formula, space group, theory, remark, calculated smallest direct gap [eV]
AlCoMnTa, F-43m, GW (G₀W₀@PBE), "doubtful: the step to a band edge, which was taken from another method's bands, may not hold here", 0.213